First-principles data

SrBi2HfO6 in R3 | HSE06 | strong-absorption onset (α = 10 μm⁻¹) 4.451 eV | spectral reflectance at 589 nm 13.42 % | index of refraction at 589 nm 2.156 | optical extinction coefficient at a wavelength of 589 nm 0.000 | index of refraction at 193 nm 2.730 | optical extinction coefficient at a wavelength of 193 nm 1.112
tetragonal zinc lutetium aluminum selenide (ZnLuAlSe4) in I-4, no. 82, at p = 4 GPa | HSEsol | strong-absorption onset (α = 10 μm⁻¹) 3.303 eV | spectral reflectance at 589 nm 27.43 % | index of refraction at 589 nm 3.200 | optical extinction coefficient at a wavelength of 589 nm 0.000 | index of refraction at 193 nm 2.221 | optical extinction coefficient at a wavelength of 193 nm 2.262
hexagonal ordered Cs0.5Rb0.5LaO2 in P-6m2, no. 187 | rMGGAC | strong-absorption onset (α = 10 μm⁻¹) 4.831 eV | spectral reflectance at 589 nm 10.38 % | index of refraction at 589 nm 1.950 | optical extinction coefficient at a wavelength of 589 nm 0.000 | index of refraction at 193 nm 2.319 | optical extinction coefficient at a wavelength of 193 nm 0.735
monoclinic HgCN2 (mercuric cyanamide) in P21/c, no. 14 | rev-vdW-DF2 | strong-absorption onset (α = 10 μm⁻¹) 2.859 eV | spectral reflectance at 589 nm 19.66 % | index of refraction at 589 nm 2.593 | optical extinction coefficient at a wavelength of 589 nm 0.032 | index of refraction at 193 nm 2.114 | optical extinction coefficient at a wavelength of 193 nm 1.264
orthorhombic Cd1 Pb3 S1 Se3 in Amm2, no. 38, Pm configuration | M06 | strong-absorption onset (α = 10 μm⁻¹) 2.496 eV | spectral reflectance at 589 nm 36.89 % | index of refraction at 589 nm 4.087 | optical extinction coefficient at a wavelength of 589 nm 0.155 | index of refraction at 193 nm 0.883 | optical extinction coefficient at a wavelength of 193 nm 2.042
rhombohedral Al2 B2 Ga1 P5 in R3m, no. 160, with the lattice vectors of GaAl2B2As5 | HSE06 | strong-absorption onset (α = 10 μm⁻¹) 3.137 eV | spectral reflectance at 589 nm 27.86 % | index of refraction at 589 nm 3.236 | optical extinction coefficient at a wavelength of 589 nm 0.030 | index of refraction at 193 nm 1.975 | optical extinction coefficient at a wavelength of 193 nm 3.106
Na3Ag3Sb2 in R-3m | HSE06 | strong-absorption onset (α = 10 μm⁻¹) 1.420 eV | spectral reflectance at 589 nm 42.69 % | index of refraction at 589 nm 4.394 | optical extinction coefficient at a wavelength of 589 nm 1.255 | index of refraction at 193 nm 0.903 | optical extinction coefficient at a wavelength of 193 nm 1.606
tetragonal perovskite strontium tin oxide, at p = 3 GPa | PBEsol | strong-absorption onset (α = 10 μm⁻¹) 3.647 eV | spectral reflectance at 589 nm 13.93 % | index of refraction at 589 nm 2.191 | optical extinction coefficient at a wavelength of 589 nm 0.000 | index of refraction at 193 nm 2.578 | optical extinction coefficient at a wavelength of 193 nm 0.687